We ran DFT-PBEsol on Nb<sub>3</sub>Rh in Fm-3m, #225 and found that its electronic DOS in a window of about ±0.2 eV centered on the Fermi energy is 0.655 states/eV per atom and its Fermi velocity averaged over the Fermi surface is 3.765 10⁵ m/s. We ran DFT-PBEsol on the (010) facet of AgSn<sub>5</sub> in Cmmm, #65 (7.3-Å-thick slab) (remark: doubtful) and found that its electronic DOS in a window of about ±0.2 eV centered on the Fermi energy is 0.632 states/eV per atom.